Simulation summary

compound, space group, case, functional, min. Al-As distance at max. stress (neighbors defined at zero strain) [angstrom], longest Al-As distance at maximum stress among pairs that are neighbours in the undeformed lattice [angstrom]
AlAs, No. 216, "under a constant hydrostatic tension of 2 GPa, in tension along [100], other stresses relaxed, stress and strain counted from the hydrostatic state", DFT (r2SCAN), 2.74, 2.74